| formula | symmetry | method | result |
|---|---|---|---|
| YRhGe2 | Cmcm | DFT (r2SCAN) | compression modulus 116 GPa |
| zirconium orthogermanate (ZrGeO₄) | I4₁/amd, #141 | DFT (r2SCAN) | calculated band gap 5.12 eV |